{"compound": "Al(CH3)2Br on Al-terminated ZrAl3(110) with the ZrAl₃-type (D0₂₃) structure", "method": "r²SCAN+rVV10//rev-vdW-DF2", "remark": "the same calculation in rev-vdW-DF2 missed its lab check on binding energies; some starts fell apart, so it may be short-lived", "harmonic free energy of adsorption at 10 Pa and 200 °C [eV]": -0.30, "harmonic free energy of adsorption at 10 Pa and 300 °C [eV]": -0.02, "harmonic free energy of adsorption at 10 Pa and 400 °C [eV]": 0.25}
{"compound": "Al(CH3CH(CH2)CH3)2F surface species on the Al-terminated (10-11) facet of Ni2Al3", "method": "r²SCAN+rVV10//rev-vdW-DF2", "remark": "the same calculation in rev-vdW-DF2 missed its lab check on binding energies", "harmonic free energy of adsorption at 10 Pa and 200 °C [eV]": -0.86, "harmonic free energy of adsorption at 10 Pa and 300 °C [eV]": -0.56, "harmonic free energy of adsorption at 10 Pa and 400 °C [eV]": -0.26}
{"compound": "AlCl3 adsorbed on Al/Cu-terminated θ-CuAl2(101)", "method": "optB88-vdW//rev-vdW-DF2", "remark": "the same calculation in rev-vdW-DF2 missed its lab check on binding energies", "harmonic free energy of adsorption at 10 Pa and 200 °C [eV]": -0.40, "harmonic free energy of adsorption at 10 Pa and 300 °C [eV]": -0.16, "harmonic free energy of adsorption at 10 Pa and 400 °C [eV]": 0.07}
{"compound": "Ir(100) with adsorbed BF3", "method": "rev-vdW-DF2", "remark": "this method missed its lab check on binding energies", "harmonic free energy of adsorption at 10 Pa and 200 °C [eV]": 0.83, "harmonic free energy of adsorption at 10 Pa and 300 °C [eV]": 1.03, "harmonic free energy of adsorption at 10 Pa and 400 °C [eV]": 1.23}
{"compound": "CH3NHCH2CH2N(CH3)CH3 on Al-terminated NiAl(100)", "method": "rev-vdW-DF2", "remark": "this method missed its lab check on binding energies", "harmonic free energy of adsorption at 10 Pa and 200 °C [eV]": -0.48, "harmonic free energy of adsorption at 10 Pa and 300 °C [eV]": -0.17, "harmonic free energy of adsorption at 10 Pa and 400 °C [eV]": 0.15}
{"compound": "Rh(100) with adsorbed CHCCHO", "method": "optB88-vdW//rev-vdW-DF2", "remark": "the same calculation in rev-vdW-DF2 missed its lab check on binding energies", "harmonic free energy of adsorption at 10 Pa and 200 °C [eV]": -2.39, "harmonic free energy of adsorption at 10 Pa and 300 °C [eV]": -2.09, "harmonic free energy of adsorption at 10 Pa and 400 °C [eV]": -1.78}
{"compound": "Al(CH3CH(CH2)CH3)3/RuAl(100) (Al-terminated)", "method": "r²SCAN+rVV10//rev-vdW-DF2", "remark": "the same calculation in rev-vdW-DF2 missed its lab check on binding energies", "harmonic free energy of adsorption at 10 Pa and 200 °C [eV]": -0.32, "harmonic free energy of adsorption at 10 Pa and 300 °C [eV]": -0.01, "harmonic free energy of adsorption at 10 Pa and 400 °C [eV]": 0.30}